Computed values

Calculations on Ho$_{5}$CuS$_{4}$ (space group C2/m, monoclinic) with Boltzmann equation in the hybrid HSE06 yield a share of the lattice thermal conductivity that is tunnelling between modes at 300 K by the Boltzmann equation in HSE06 of 0.73 % and a mean width of the phonons, as a share of their frequency, at 300 K by the Boltzmann equation in HSE06 of 0.62 %. With rev-vdW-DF2, we obtain for CsNO$_{3}$ (space group Pmmn, orthorhombic) a formation energy of -1.12 eV per atom. As measured, CsNO3 (II, P31) has a formation enthalpy of -494.2 kJ/mol (298 K). With DFT-r2SCAN, we obtain for spinel MgIn$_{2}$O$_{4}$ (space group Fd$\bar{3}$m, cubic) a volume of 12.8 Å³ per atom. With Meep, on r2SCAN, we obtain for Mn (space group Im-3m) a wire-grid extinction ratio at 248 nm of 29.7 dB and a wire-grid transmittance at 248 nm of 51 %. With DFT-r2SCAN, we obtain for Sr$_{2}$PtCu (space group P2$_{1}$/m, monoclinic) a density of 6.65 g/cm³, an energy above competing phases of 2 meV/atom, a cohesive energy of 3.83 eV/atom and a states at Fermi level of 0.36 per eV per atom. With DFT-r2SCAN, we obtain for lacunar spinel GaMo$_{4}$S$_{8}$ (space group F$\bar{4}$3m, cubic) a density of 5.03 g/cm³, an energy above competing phases of -10 meV/atom and a cohesive energy of 4.69 eV/atom. Calculations on CaMg$_{14}$NiO$_{16}$ (space group Pmmm, orthorhombic) with r2SCAN+U yield a largest atomic moment of 1.66 μB, a magnetisation of 0.00 T and a lead of parallel spins over the best other order of -48 meV per magnetic atom. Calculations on Tl$_{2}$Cu$_{2}$HfS$_{4}$ (space group C2/m, monoclinic) with the RPA on the rivals' mixture (on r2SCAN's orbitals) yield an energy above the rivals' mixture by the RPA of 10 meV per atom.